Calculated properties

With rev-vdW-DF2, we obtain for the band of the O-H stretch of OH bonded to Si (the higher in wavenumber of 2 such; one mode per cell) at the reacting site after the step O-SiMe3* + Si2Cl6 → O-Si(SiCl3)Cl2* + SiMe3Cl (earlier: SiMe3(NMe2) binds at O-H and loses NMe2 as HNMe2; SiCl3 = trichlorosilyl) on α-cristobalite SiO<sub>2</sub>(101) surface with 4.9 single silanol groups per nm² (lateral cell size 1.6 nm²) (remark: not checked against measurements; the product may have lower forms) an infrared intensity (per cell, field normal to the surface) of 40 km/mol.
Calculations on the band of the bend of OH bonded to two Hf (mixed with the antisymmetric Hf-O stretch of O bonded to two Hf; the 4th highest in wavenumber of 5 such; one mode per cell) at the reacting site before the step O-HfCl3* + H2O → O-HfCl2(OH)* + HCl (earlier: HfCl4 binds at O-H and loses Cl as HCl) on amorphous HfO<sub>2</sub> slab bearing 6.7 OH per square nanometer of surface (lateral cell size 1.2 nm²) with r²SCAN+rVV10 (remark: such values missed their lab check in r2SCAN+rVV10; one small patch, and a learned potential made the glass) yield a harmonic wavenumber of 813 cm-1.